rhombohedral Al3 Co1 Hf2 (R-3m) by DFT-r2SCAN -> magnetization M 0.00 μB/atom
trigonal Ag3 Cr2 F12 (P-31m) by r2SCAN+U -> max. atomic moment 2.22 μ_B, μ0M 0.10 T, E(lowest non-FM order) − E(FM) 152 meV per magnetic atom
cubic Cr1 Sb1 Te1 (P213) by r2SCAN+rVV10 -> magnetization M 1.00 μB/atom
tetragonal Cd2 Ti3 (I4/mmm) by r2SCAN+rVV10 -> D_calc 6.71 g/cm3, ΔE vs. competing phases 37 meV atom⁻¹, E_coh 3.53 eV/atom, density of states at the Fermi level 0.75 per eV per atom
orthorhombic Na2 Ni3 S4 (Immm) by DFT-r2SCAN -> formation enthalpy -0.71 eV/atom
tetragonal BiOBr (P4/nmm), temperature: 300, carriers: electrons, doping: 19 by strained cells' stresses (r2SCAN+rVV10) -> longitudinal elastic modulus (AMSET input) 80 GPa
trigonal As2 Br9 Cs3 (P-3m1) by r2SCAN+rVV10 -> D_calc 4.46 g/cm3, ΔE vs. competing phases -55 meV atom⁻¹, E_coh 2.80 eV/atom
YCuAl2 (Cm) by DFT-r2SCAN -> average volume per atom 17.9 Å^3/atom
trigonal H3 Mo1 Ru2 (P3m1) by DFT-r2SCAN -> average volume per atom 8.1 Å^3/atom
Ni2ZnAl (P-3m1) by DFT-r2SCAN -> bulk elastic modulus 173 GPa
MnFe3CoB5 (P21/m) by DFT-r2SCAN -> magnetization M 0.00 μB/atom
monoclinic Al3 La1 Pt2 (C2/m) by DFT (LDA) -> formation enthalpy -1.03 eV/atom